We ran r2SCAN+rVV10 on Sn2VMnSe8 [P-1, #2] (remark: not the ground state) and found that its cell volume per atom is 24 Å3/atom. When the (100) surface of Ni2Cu [C2/c] (9.5 Å film) is calculated with DFT (PBEsol), the magnetization M is 0.3 Bohr magnetons per atom. We ran DFT (PBEsol) on a (110)-oriented IrSbAs surface [P2_1/c, #14] (8.5 Å slab) and found that its surface formation energy is 1.7 J/m2. When V_Ca^0 in a sheet of MnCa2Br6 (27-atom simulation cell) is calculated with MS1, the VBM depth below vacuum is 6.9 eV. When NiRuHfSi2 [I-4m2, #119] is calculated with DFT (PBEsol), the lowest zone-center optical phonon frequency (negative if imaginary) is 116.0 cm⁻¹. We ran PET-MAD-S 1.6 (machine-learned potential) on Cu2Nb [P6_3/mmc, #194] and found that its lowest zone-center optical phonon frequency (negative if imaginary) is 94.30 cm⁻¹. We ran BEEF-vdW on GaNi2Y2 [Immm, #71] and found that its DOS within ~0.4 eV of E_F is 0.780 states/eV per atom. When AlGa4N2P3 [R3m, #160] is calculated with r2SCAN meta-GGA, the lattice constant a is 3.600 Å and the lattice constant c is 44.19 Å. When Ga2Zn2YSr [C2/m, #12] is calculated with HSE06 hybrid DFT, the DOS within ~0.4 eV of E_F is 0.310 states/eV per atom. We ran PBEsol+SOC on Pb_Sb in CuEuSb [P6_3/mmc, #194] (substituted fraction x = 1/8) and found that its cell spin magnetic moment is 54.88 μB, its highest spin moment of any atom is 6.502 μB and its maximum absolute m_orb over all atomic sites is 0.407 μB. We ran DFT (PBEsol) on a neutral Ag vacancy in AgIn4 [I4/mmm] (25-atom cell, Ag-rich) and found that its defect formation energy is 0.1 eV. When S_i^0 in Zn4CdMg3S8 [Cm, #8] (32-atom simulation cell) is calculated with r2SCAN meta-GGA, the calculated max. energy gap near E_F is 2.164 eV and the calculated ε(lowest unoccupied) − ε(highest occupied) is 2.164 eV. When Cd2Sn2PSb3 [C2] is calculated with r2SCAN meta-GGA, the Voigt–Reuss–Hill shear modulus is 21.95 GPa, the Young's modulus E in the Hill approximation is 56.94 GPa, the isotropic Poisson ratio (VRH) is 0.297, the longitudinal wave velocity of the polycrystalline aggregate is 3.714 km/s, the v_t (polycrystal) is 1.997 km/s and the θ_D from elastic constants is 208.3 K. When VF3 (vanadium trifluoride) [Pnma, #62] is calculated with r2SCAN meta-GGA, the highest spin moment of any atom is 1.649 μB. When Lu_Sn in 4H-stannic sulfide [P6_3mc, #186] (substituted fraction x = 1/8) is calculated with rev-vdW-DF2, the energy of substitution is -3.0 eV. We ran r2SCAN meta-GGA on Zr_Ti in AlCo3Ti2 [Cmmm, #65] (substituted fraction x = 1/8) and found that its energy of substitution is 0.7 eV.